Computed values

With r²SCAN, we obtain for BaRuTeO₆ (P312) (600 K) a cubic anharmonicity of the forces at classical thermal amplitudes as a percentage of the harmonic term of 21, a four-phonon percentage of the total scattering rate of heat-carrying phonons of 11 and a percentage of lattice thermal conductivity from wave-like tunnelling of 13.
Calculations on Na5AuO4 (C2/m) (at 600 K) with r²SCAN yield a cubic anharmonicity of the forces at classical thermal amplitudes as a percentage of the harmonic term of 30, a four-phonon percentage of the total scattering rate of heat-carrying phonons of 15 and a percentage of lattice thermal conductivity from wave-like tunnelling of 12.
With r2SCAN+rVV10, we obtain for CsMnS₃ (P1̄) (300 K) a cubic anharmonicity of the forces at classical thermal amplitudes as a percentage of the harmonic term of 23, a four-phonon percentage of the total scattering rate of heat-carrying phonons of 20 and a percentage of lattice thermal conductivity from wave-like tunnelling of 23.
With r²SCAN, we obtain for ErBi2O4I (P4/mmm) (at 300 K) a cubic anharmonicity of the forces at classical thermal amplitudes as a percentage of the harmonic term of 15, a four-phonon percentage of the total scattering rate of heat-carrying phonons of 12 and a percentage of lattice thermal conductivity from wave-like tunnelling of 4.
With r²SCAN, we obtain for AgGaCr₄S₈ (F4̄3m) (600 K) a cubic anharmonicity of the forces at classical thermal amplitudes as a percentage of the harmonic term of 24, a four-phonon percentage of the total scattering rate of heat-carrying phonons of 14 and a percentage of lattice thermal conductivity from wave-like tunnelling of 5.
Calculations on Cu2GaAlS4 (I-42m) (at 300 K) with r²SCAN yield a cubic anharmonicity of the forces at classical thermal amplitudes as a percentage of the harmonic term of 20, a four-phonon percentage of the total scattering rate of heat-carrying phonons of 14 and a percentage of lattice thermal conductivity from wave-like tunnelling of 1.
Calculations on CuIn₅S₈ (F4̄3m) (600 K) with r²SCAN yield a cubic anharmonicity of the forces at classical thermal amplitudes as a percentage of the harmonic term of 28, a four-phonon percentage of the total scattering rate of heat-carrying phonons of 17 and a percentage of lattice thermal conductivity from wave-like tunnelling of 18.
With r²SCAN, we obtain for Nb₂Co₂AlSb (I4̄2d) (300 K) a cubic anharmonicity of the forces at classical thermal amplitudes as a percentage of the harmonic term of 11, a four-phonon percentage of the total scattering rate of heat-carrying phonons of 2 and a percentage of lattice thermal conductivity from wave-like tunnelling of 2.